compound	symmetry	system	functional	remark	result
monoclinic HfO$_{2}$	No. 14	carbon incorporated on the oxygen sublattice, O site with 3 Hf ligands, mean bond length 2.08 Å, net spin moment 1 μB when the charge is +1 and 0 μB when it is 0, metastable geometry at charge 0	HISS	it has rearranged away from the named sites; one charge is never the lowest (negative U); this method missed its lab check	(1+/0) CTL above the VBM 4.16 eV; (1+/0) CTL below the CBM 2.42 eV
isolated neutral As–Tc atom pair	-	most stable electronic state found, E = 0 for the dissociated atoms	scalar-relativistic ωB97M-V	not checked against measurements	interaction energy at a separation of 1.3 Å 40.60 eV; interaction energy at a separation of 1.4 Å 24.82 eV; interaction energy at a separation of 1.5 Å 14.36 eV; interaction energy at a separation of 1.6 Å 7.636 eV; interaction energy at a separation of 1.8 Å 0.683 eV; interaction energy at a separation of 2 Å -1.724 eV
Rh atom dissolved interstitially in amorphous SiO$_{2}$	-	q = -1, average of the lowest-energy sites of the cells	r2SCAN meta-GGA	a learned potential made the glass	Bader charge on the Rh atom -0.55 e; spin moment of the whole cell (N↑ − N↓) 0 μB
TaCl$_{5}$ on AlN(0001) terminated by a 3:1 mix of NH$_{2}$ and NH$_{3}$ on the top Al atoms	-	molecular adsorption, coverage 1.00 nm⁻²	RPBE-D3//r2SCAN+rVV10	not checked against measurements; the slab has an unscreened polarization field	E$_{ads}$ (negative for stable adsorption) -0.68 eV
clean (001) surface of C54-TiSi$_{2}$	-	reaction MoO2Cl2 → MoOCl2* + O* at a full inhibitor layer of 3-hexyne (bound by hexyne → C6H9* + H*; 2.6 per nm²), A = 1.57 nm², P = 10 Pa	transition-state theory on r2SCAN+rVV10	not checked against measurements; from a constrained structure, not a true saddle; its electronic state is in doubt; the product can fall back, so it assumes a further step that takes 1 s; the slab has a lower form; with estimated vibrations	log10 of the site-normalised net rate (s⁻¹) at 250 °C, parallel reactions not considered -6.6; log10 of the site-normalised net rate (s⁻¹) at 400 °C, parallel reactions not considered -4.8; log10 of the site-normalised net rate (s⁻¹) at 550 °C, parallel reactions not considered -3.7
unpassivated Cu(111) surface	-	reaction Cl* + SiMe3* → SiMe3Cl (ligand's removal by a reducing agent's fragment; following SiMe3Cl → SiMe3* + Cl*; the grafted Si is bonded to three Cu of the surface), A = 0.88 nm² per surface cell	transition-state theory on r2SCAN+rVV10	not checked against measurements	log k (base 10, s⁻¹), 100 °C -6.5; log k (base 10, s⁻¹), 200 °C -2.4; log k (base 10, s⁻¹), 300 °C 0.3; log k (base 10, s⁻¹), 400 °C 2.2
gaseous Bi(vinyl)⁺	-	doublet, cation of: vinylbismuth	ωB97X-D3(BJ)	-	Hirshfeld charge on Bi 0.86 e; Hirshfeld partial charge on the CH=CH2 group 0.14 e; unpaired spin population on bismuth from Hirshfeld analysis 0.95; vinyl Hirshfeld spin population 0.05
an isolated pair of neutral Cl and Hf atoms	-	lowest electronic state found, positive if the Hf end is positive	scalar-relativistic r2SCAN	-	net electric dipole at a pair distance of 0.3 Å -0.26 D; net electric dipole at a pair distance of 0.35 Å -0.94 D; net electric dipole at a pair distance of 0.4 Å -4.13 D; net electric dipole at a pair distance of 0.45 Å -1.90 D; net electric dipole at a pair distance of 0.5 Å -1.66 D; net electric dipole at a pair distance of 0.6 Å -1.42 D
interstitial F in amorphous In-Ga-O with an In/Ga atomic ratio of 1/2	-	fluoride site at q = -1, F–Ga bond lengths 1.91 and 2.29 Å, Fermi level at the CBM, referenced to ½F$_{2}$	r2SCAN meta-GGA	a learned potential made the glass; not checked against measurements; one site in one model	formation energy at charge -1 -3.27 eV
vapor-phase elimination of atomic Cl from SiCl$_{3}$(NH$_{3}$) to give SiCl$_{2}$(NH$_{3}$)	-	-	B2GP-PLYP-D3(BJ)//ωB97X-D3(BJ)	not checked against measurements	bond dissociation energy at 0 K 2.26 eV
gas-phase dissociation GaMe3(NH3) → GaMe2(NH3) + CH3	-	-	CCSD(T)//ωB97X-D3(BJ)	not checked against measurements	bond dissociation energy at 0 K 3.37 eV
am-Al$_{2}$O$_{3}$ with 7.2 F per nm² of surface	-	reaction Al(NH3)* + NH3(g) → Al(NH3)2* at a top Al atom (originally bonded to 2 O and 2 F), surface area of 1.11 nm² per cell	ωB97M-V//r2SCAN+rVV10	not checked against measurements; a state may be metastable; one patch of a glass that a learned potential made; the surface is metastable, as it has a lower form	reaction energy of the ligand's uptake -1.27 eV
SiO$_{2}$/Si(001) interface	-	Si dangling bond (backed by three Si, a model of the Pb1 centre) with added Cl near the interface, d$_{int}$ = 0.7 Å (in Si, from interface #2)	HSE06 hybrid DFT	one site in one model; shallow levels aren't counted; a lower structure may be missing	stable charge state throughout the Si band gap 0.00 e
α-cristobalite SiO$_{2}$ cut along the (101) plane and hydroxylated to 4.9 Q³ Si–OH groups per nm²	-	etch step (*CH2)SiF2(CH3) + HCl(g) → *CH3 + SiClF2(CH3)(g) (HCl breaking the last Si-C back bond), simulation cell of 1.63 nm²	r2SCAN+rVV10	not checked against measurements	E$_{ads}$ of the reactant (negative if bound) -0.46 eV; E$_{rxn}$ (non-interacting products minus non-interacting reactants) -0.63 eV; final-state energy relative to the separated reactants (products still adsorbed) -1.06 eV; desorption energy E$_{des}$ of the volatile product 0.44 eV
C$_{2}$F$_{5}$ + Br⁺ dissociation channel of isolated C$_{2}$F$_{5}$Br⁺	-	parent molecule: bromopentafluoroethane	ωB97M-V//ωB97X-D3(BJ)	not checked against measurements	dissociation energy D_0 3.36 eV
the aqueous equilibrium [TaF3(OH)2(H2O)] + HF ⇌ [TaF4(OH)(H2O)] + H2O	-	-	ωB97M-V/SMD//B3LYP-D4 with 12 explicit outer waters plus a DLPNO-CCSD(T) correction found without them	not checked against measurements, and ωB97M-V/SMD's mean absolute error on binding constants is 1.8 log units	log10 equilibrium constant (25 °C) 4.7
the reaction CH3C(O)2CHC(C)O* → CH3C(CH)(O)O* + CCO* on Ru(10-11)	-	-	r2SCAN+rVV10//rev-vdW-DF2	the same calculation in rev-vdW-DF2 missed its lab check	reaction barrier measured from the adsorbed reactant 1.32 eV
Lu-doped wurtzite AlN with Lu on 16.7% of cation sites	-	film orientation (0001), +3% biaxial strain, single quasi-random Al$_{40}$Lu$_{8}$N$_{48}$ supercell, lowest unconstrained path located for switching 48 formula units	r2SCAN+rVV10	not checked against measurements	ΔE$_{sw}$ (switching barrier) 61.9 meV per formula unit
a random diamond-cubic Si0.333Ge0.667 alloy	-	-	r2SCAN meta-GGA	-	lattice parameter (a) 5.591 angstrom; Ge-Ge bond length (average) 2.449 angstrom; mean Ge-Si bond length 2.407 angstrom; Si-Si bond length (average) 2.370 angstrom
Σ3 (112) symmetric tilt grain boundary about the [1$\bar{1}$0] axis in CsCl-type RuAl, with Zn substituting for Ru	-	segregant areal density 1.15 nm^-2	PBEsol + Landauer transport	the same calculation in r2SCAN missed its lab check on pure metals' clean boundaries; may not be converged	solute-induced increase in specific grain boundary resistance 0.175 fΩ m²; ASR (area-specific resistance) 0.797 fΩ m²; average reflection probability R 52.1 %; Landauer–Büttiker conductance per unit area 0.6539 ×10¹⁵ S/m²
Rh	No. 225	-	DFT (PBEsol)	not checked against measurements	rhodium vacancy-interstitial pair formation energy, defects far apart 8.63 eV
amorphous InGaZnO4 of low density (4.75 g/cm³)	-	Ga atom (bonded to 4 O; 3.33 Å from the defect) at an O vacancy holding two H (charge +2; as one H on metal and a hydroxyl; the missing O was bonded to 1 In, 1 Ga and 1 Zn; nearest metals Ga at 1.8 Å, In at 2.1 Å, Zn at 2.6 Å, Ga at 3.1 Å and Zn at 3.8 Å)	HSE06 on r2SCAN geometries	such values missed their lab check; a learned potential made the glass	⁷¹Ga quadrupole coupling C_Q (eQV_zz/h) -10.5 MHz
clean (110) facet of Mo	-	Mo(CO)6 adsorbed on a full inhibitor layer of butylphosphonic acid (bound by BuPO3H2 → PC4H10O3* + ½ H2; 5.9 per nm²), A = 1.54 nm² per cell	optB88-vdW//r2SCAN+rVV10	not checked against measurements; its electronic state is in doubt	molecular E$_{ads}$, negative for exothermic adsorption -0.46 eV
zinc-blende GaP	No. 216	gallium self-interstitial, charge +2, spin 1/2, about Td symmetry, nucleus: Ga with 4 P at 2.33 to 2.47 Å and 1 Ga at 2.87 Å, 2.87 Å from the atom with the most spin, mean of 6 alike	r2SCAN on HSE06 geometries	-	atomic spin population (Voronoi partitioning) 0.017 electrons